Simulation summary

isolated slab with 6 metal-atom layers built from bulk P21/c Hf0.5Zr0.5O2 in the (001) orientation, alternating Hf/Zr planes, under -3% in-plane biaxial strain, no adsorbates | one-shot HSE06 on r2SCAN+rVV10 orbitals and geometries (remark: this method missed its lab check; the k-mesh can miss a band edge) | IE from the bulk valence band edge (higher-E_vac face) 8.79 eV | IP (bulk VBM, lower-vacuum-level side) 8.68 eV
a free-standing (001) film of 6 cation layers cut from brookite (Pbca) TiO2, indexed on a 9.2 × 5.4 × 5.1 Å cell, with 1 × (O replaced by 2 F) on each face per 50 Å² cell | one-shot HSE06 on r2SCAN+rVV10 orbitals and geometries (remark: not checked against measurements; the k-mesh can miss a band edge) | ionization energy averaged over both surfaces 8.45 eV
substrate-free HfO2 film 6 cation layers thick, cut parallel to the (100) plane of the cubic Fm-3m crystal, no adsorbates, symmetry imposed | HSE06 on r2SCAN+rVV10 geometries (remark: not checked against measurements; keeps its phase only while its symmetry is held; the k-mesh can miss a band edge) | ionization energy averaged over both surfaces 7.60 eV | EA (average of both surfaces) 4.04 eV | computed band gap (counting any surface states) 3.6 eV
free-standing (110) slab of polar orthorhombic (Pca21) ZrO2 with 8 cation layers, bare slab, polar direction along c | r2SCAN+rVV10 (remark: the same calculation in HSE06 missed its lab check; the k-mesh can miss a band edge) | ionisation energy I from bulk E_v (mean of top and bottom faces) 6.11 eV